How well do first-principles methods describe rock-salt KCl (Fm-3m)?

LO phonon
- calculated, DFT-LDA: 222 cm⁻¹
- calculated, PBE0: 203 cm⁻¹
- calculated, revPBE: 184 cm⁻¹
- calculated, r2SCAN meta-GGA: 211 cm⁻¹
- calculated, HSE06+D3: 220 cm⁻¹
- calculated, HSE06 hybrid DFT: 203 cm⁻¹
- calculated, DFT (PBE): 197 cm⁻¹
- calculated, BLYP: 190 cm⁻¹
- calculated, r2SCAN0: 211 cm⁻¹
- calculated, DFT (PBEsol): 205 cm⁻¹
- calculated, PBE+D3: 210 cm⁻¹
- calculated, revPBE+D3: 207 cm⁻¹
- calculated, RPBE: 183 cm⁻¹
- calculated, r2SCAN+D3: 217 cm⁻¹
- experiment: 214 cm⁻¹ (infrared reflectivity oscillator fit)

Bulk modulus
- calculated, PBE0: 17.1 GPa
- calculated, revPBE+D3: 16.7 GPa
- calculated, r2SCANh: 19.2 GPa
- calculated, PBE+D3(BJ): 18.6 GPa
- calculated, r2SCAN+rVV10, Reuss's bound at 300 K: 18.3 GPa
- calculated, HSE06 hybrid DFT: 17.3 GPa
- calculated, DFT-LDA: 24.47 GPa
- calculated, PBE+D3: 15.45 GPa
- calculated, DFT (PBE): 16.4 GPa
- calculated, r2SCAN+D3: 20.7 GPa
- calculated, HSEsol: 19 GPa
- calculated, r2SCAN meta-GGA: 19.1 GPa
- calculated, DFT (PBEsol): 18.64 GPa
- calculated, r2SCAN0: 19 GPa
- experiment: 18.4 GPa
- experiment: 17 GPa (300 K, isothermal)
- experiment: 17.4 GPa (ultrasonic)

Debye temperature
- calculated, HSE06 hybrid DFT: 234 K
- calculated, DFT (PBE): 228.7 K
- calculated, r2SCAN meta-GGA: 240.9 K
- calculated, DFT-LDA: 252.8 K
- calculated, MS2: 234 K
- calculated, PET-OMAD-S (machine-learned potential): 232.9 K
- calculated, PBE0: 234 K
- calculated, AM05: 223 K
- calculated, LAK: 246 K
- calculated, revPBE: 212 K
- calculated, r2SCAN+D3: 235 K
- calculated, SCAN: 243 K
- calculated, optB88-vdW: 232 K
- calculated, DFT (PBEsol): 235.6 K
- experiment: 230 K (sylvite)

C11
- calculated, SevenNet-0 (machine-learned potential): 32.36 GPa
- calculated, PET-OMat-S (machine-learned potential): 37.38 GPa
- calculated, HSE06 hybrid DFT: 39 GPa
- calculated, B3LYP: 36.8 GPa
- calculated, r2SCAN+rVV10: 52.4 GPa
- calculated, DFT (PBEsol): 43.66 GPa
- calculated, DFT-LDA: 59.83 GPa
- calculated, r2SCAN meta-GGA: 45.92 GPa
- calculated, PBE0: 38.9 GPa
- calculated, rev-vdW-DF2: 47.8 GPa
- calculated, LAK: 58.2 GPa
- calculated, PBE+D3: 35.22 GPa
- calculated, DFT (PBE): 36.56 GPa
- calculated, HSEsol: 44.6 GPa
- experiment: 39.8 GPa (rock-salt, single crystal, 293 K)
- experiment: 39.5 GPa (single crystal)
- experiment: 40.3 GPa (single crystal, 300 K, adiabatic)
- experiment: 40.69 GPa (NaCl type, single crystal, 298 K, adiabatic)

Density
- calculated, r2SCAN meta-GGA: 1.99 g/cm³
- calculated, DFT (PBEsol): 2.031 g/cm³
- calculated, DFT (PBE): 1.905 g/cm³
- calculated, HSE06 hybrid DFT: 1.94 g/cm³
- calculated, r2SCAN0: 1.99 g/cm³
- calculated, r2SCAN+rVV10: 2.04 g/cm³
- experiment: 1.988 g/cm³ (sylvite, 298 K)
- experiment: 1.98 g/cm³ (specific gravity)
- experiment: 2 g/cm³ (sylvite)

Formation energy
- calculated, r2SCAN meta-GGA: -2.238 eV/atom
- calculated, DFT (PBE): -1.999 eV/atom
- calculated, r2SCANh: -2.248 eV/atom
- calculated, r2SCAN-L: -2.167 eV/atom
- calculated, PBE0: -2.097 eV/atom
- calculated, B3LYP: -2.183 eV/atom
- calculated, optB86b-vdW: -2.171 eV/atom
- calculated, HSE06 hybrid DFT: -2.086 eV/atom
- calculated, revPBE+D3: -2.158 eV/atom
- calculated, BEEF-vdW: -2.145 eV/atom
- calculated, vdW-DF-cx: -2.118 eV/atom
- calculated, DFT (PBEsol): -2.001 eV/atom
- calculated, RPBE: -1.952 eV/atom
- calculated, DFT-LDA: -2.142 eV/atom
- experiment: -435.9 kJ/mol, or -2.259 eV/atom (formation enthalpy, sylvite, 298 K)